WMoS2Te2 (Cm), sheet, 2 layers
functional: r²SCAN+D3(BJ)
remark: doubtful
valence band maximum below the vacuum level: 3.30 eV

LuAsS4 (I41/amd)
functional: vdW-DF-C09
volume per atom: 23.6 Å3/atom

corundum-type Ga2O3 (0001) surface, 6.7 Å film
functional: DFT-PBE
γ_surf: 0.86 J m⁻²

orthorhombic Ga5As2Sb3 (100) surface (Imm2), 8.4 Å film
functional: PET-OMat-S (machine-learned potential)
γ_surf: 0.45 J m⁻²